First-principles data

1. gaseous InCl3(AsH3), name: (arsine)trichloroindium: CCSD(T)//ωB97X-D3(BJ) (remark: not checked against measurements) VIE 10.99 eV, electron affinity (vertical) 0.53 eV, adiabatic electron affinity (anion is a weakly bound complex of fragments) 1.96 eV, VDE of the anion (dissociated into weakly bound fragments) 3.49 eV
2. gaseous ReO2(OMe), name: methoxodioxorhenium: r2SCAN-D4//ωB97X-D3(BJ) (remark: not checked against measurements) VIE 8.97 eV, adiabatic ionisation potential (AIP) 8.77 eV, electron affinity (vertical) 0.92 eV, adiabatic electron affinity 1.57 eV, vertical detachment energy of the anion 2.11 eV
3. gaseous Sb(SiMe3)3, name: tris(trimethylsilyl)antimony: PBE0-D3(BJ)//ωB97X-D3(BJ) (remark: not checked against measurements) VIE 7.36 eV, adiabatic ionisation potential (AIP) 6.59 eV
4. gaseous HfCl3, name: hafnium trichloride: B2GP-PLYP-D3(BJ)//ωB97X-D3(BJ) (remark: not checked against measurements) VIE 8.01 eV, adiabatic ionisation potential (AIP) 7.75 eV, electron affinity (vertical) 1.31 eV, adiabatic electron affinity 1.33 eV, vertical detachment energy of the anion 1.43 eV